Calculated properties

the CsCl-type IrAl(110) / 7.9 C atoms per nm² / CsCl-type IrAl(110) junction, listed from the bottom up, close-packed rows parallel | r2SCAN (remark: this method missed its lab check; an idealized interface; the parted faces rebuild; a lower structure may exist) | work of separation (at the weakest cut) 2.98 J/m²
the Σ5 (210)[001] symmetric tilt grain boundary in rock-salt TiN | PBEsol (remark: not checked against measurements) | work of separation 2.68 J/m²
Σ11 (441)/(-2-25)[1-10] asymmetric tilt grain boundary in bcc Ta | r2SCAN (remark: not checked against measurements; may depend on the cell's size) | work of separation 4.22 J/m²
fcc Ir(111) junction with an Cl areal density of 6.9 × 10¹⁸ m⁻² between the two Ir leads, stack order bottom → top, close-packed atomic rows parallel, both electrodes aligned | PBEsol (remark: the same calculation in r2SCAN missed its lab check; an idealized interface) | work of separation (at the weakest cut) 1.82 J/m²